Calculated properties

gaseous FeCl2, name: iron dichloride; ωB97X-D3(BJ); Fe–Cl distance (center to ligand) 2.137 Å; bond angle ∠(Cl–Fe–Cl) 180 °